First-principles data

Crystal	Case	Functional	Remark	Energy of the molecular precursor state relative to the gas-phase molecule plus the empty glass [eV]
porous carbon-doped oxide (SiCOH) with a methyl-to-silicon ratio of 2:3 (Si27C18O45H54 supercell)	reaction Si-O + H2 → Si-H + H-O of one molecule with one Si-O bond, at one 1.62 Å bond picked for a low transition state, with the attacked Si bonded to 3 O and 1 C, and the leaving O to 2 Si at an angle of 136° to the bond	r2SCAN on r2SCAN+rVV10 geometries	not checked against measurements; the glass is a bond-switching model	-0.04
amorphous SiCN:H dielectric whose H atomic fraction is 39% (represented by Si36N22C28H54)	reaction Si-C + H2 → Si-H + H-C of one molecule with one Si-C bond, at one 1.92 Å bond picked for a low transition state, with the attacked Si bonded to 2 N and 2 C, and the leaving C to 1 H and 3 Si at angles of 93°, 102° and 146° to the bond	PBE0-D3(BJ) on r2SCAN+rVV10 geometries	not checked against measurements; the glass is a bond-switching model	-0.14